Simulation summary

1. AgMnSbO$_{4}$F$_{2}$ (space group P2$_{1}$/c, #14): r²SCAN+U+rVV10 volume 12 Å³ per atom
2. D024 ZrPt3 (space group P63/mmc): the RPA on formation and cohesion (on r²SCAN's orbitals) cohesive energy by the RPA 6.78 eV per atom
3. NiCu$_{4}$P$_{2}$ (space group Cmcm, #63): r²SCAN+rVV10 volume 13 Å³ per atom
4. Cr$_{2}$GaGe (space group Cmcm, #63): r²SCAN density 6.61 g/cm³, energy above competing phases 120 meV/atom, cohesive energy 3.38 eV/atom, states at Fermi level 0.59 per eV per atom
5. BaSc$_{2}$Sn$_{3}$ (space group P$\bar{1}$, #2): r²SCAN (remark: the magnetic order is undecided) net moment 0.0 μB per atom
6. HfTi$_{7}$MnB$_{18}$ (space group P6mm, #183): r²SCAN density 5.47 g/cm³, energy above competing phases 5 meV/atom, cohesive energy 6.72 eV/atom, states at Fermi level 0.11 per eV per atom
7. potassium titanium fluoride (KTi₂F₇) (space group I4/mmm): r²SCAN+U volume 13 Å³ per atom
8. SrPt$_{3}$Se$_{4}$ (space group Pm$\bar{3}$n, #223): r²SCAN+rVV10 bulk modulus 108 GPa
9. Bi$_{2}$VO$_{4}$ (space group P$\bar{1}$, #2): r²SCAN+U+rVV10 calculated band gap 0.0 eV
10. CuO (space group I4$_{1}$/acd, #142): a test of r²SCAN+U's magnetic order (no splitting calculated) (remark: not an altermagnet) mean altermagnetic splitting in HSE06 0.000 eV
11. Pt$_{2}$Se (space group P2$_{1}$/m, #11): r²SCAN+rVV10 density 14.25 g/cm³, energy above competing phases 82 meV/atom, cohesive energy 5.17 eV/atom, states at Fermi level 0.77 per eV per atom
12. ReB2-type MnB$_{2}$ (space group P6$_{3}$/mmc, #194), (11$\bar{2}$2) facet: r²SCAN work function 3.6 eV [experiment: MnB2 (P6/mmm): work function 4.14 eV (thermionic constant term, thermionic emission)]
13. Rb2AgO(NO3) (space group Pca21): r²SCAN volume 19 Å³ per atom
14. Ti$_{3}$Sn (space group Pm$\bar{3}$n, #223), (211) facet: r²SCAN work function 3.8 eV
15. Ga2O3 (space group Im-3m): r²SCAN, harmonic lowest optical phonon at Γ (negative if imaginary) by r2SCAN 26 cm⁻¹, highest phonon at Γ without the LO shift by r2SCAN 633 cm⁻¹, lowest phonon among the waves that double the cell (negative if imaginary) by r2SCAN 65 cm⁻¹, most imaginary phonon (negative, or 0 if there is none) by r2SCAN 0 cm⁻¹, top of the phonon spectrum by r2SCAN 653 cm⁻¹, mean phonon frequency by r2SCAN 367 cm⁻¹ [experiment: Ga2O3 (β, C2/m): highest zone-centre phonon 766.7 cm⁻¹ (298 K, Ag(10), highest Raman-active mode)]
16. Li$_{2}$Sc$_{3}$P$_{3}$S (space group R3m, #160), (0001) facet: r²SCAN surface energy 0.4 J/m²